First-principles data

crystal	symmetry	functional	result
Ag2Sb2S5	P-1	r2SCAN	calculated lowest direct bandgap 1.19 eV; calculated band gap with SOC 0.67 eV
BaAu(SeO3)2	C2/c	r2SCAN	ΔHf -1.24 eV per atom
CdBO2(OH)	P21/c, monoclinic	r2SCAN shifted to the HSE06 gap	photon energy at which the direct absorption coefficient reaches 1 μm⁻¹ 5.46 eV; calculated absorption threshold measured from the band-gap energy 0.87 eV; photon energy at which the direct absorption coefficient reaches 10 μm⁻¹ 6.28 eV; direct contribution to the absorption coefficient at 589 nm 0.00 per μm; ideal solar conversion efficiency of a 0.5 micron thick PV cell without phonon-assisted absorption 0.0 %
Ti2Ni2RhIrAl2	P-4m2, tetragonal	r2SCAN	Ni-site μ_spin magnitude (incl. SOC) 0.69 Bohr magnetons
CsLi2I3	P-4m2, tetragonal	r2SCAN+rVV10	calculated bandgap energy 4.67 eV
Co2Ni5Pd2	C2/m, monoclinic	r2SCAN	electronic DOS at the Fermi energy 0.84 per eV per atom
Ga3Sn4	C2/m, monoclinic	r2SCAN	interband ε2 at 3 eV 3.3; interband ε2 at 5 eV 3.5
Fe15Ge8O36	P-1	r2SCAN+U	energy above the ground-state hull 19 meV/atom; crystallographic density Dx 5.00 g/cm^3
C4H14Cl2N2O	C2/c	r2SCAN+rVV10 shifted to the HSE06 gap	index of refraction at 589 nm for light polarized perpendicular to the ab-plane 1.62; RI at 589 nm (along b) 1.64; refractive index n along [100] at λ = 589 nm 1.66
Y2MnO2Se2	Cmc21, orthorhombic	r2SCAN	splitting between the top valence band and the next same-spin band 0.32 eV
YCu6Ga6	Immm, orthorhombic	r2SCAN	Cu–Cu nearest-neighbor distance 2.51 Å; shortest Cu–Ga distance 2.51 Å; Ga–Ga nearest-neighbor distance 2.57 Å; shortest Y–Ga distance 2.93 Å
Ni12SiB5	Immm, orthorhombic	r2SCAN	interband ε2 at 3 eV 9.8; interband ε2 at 5 eV 7.6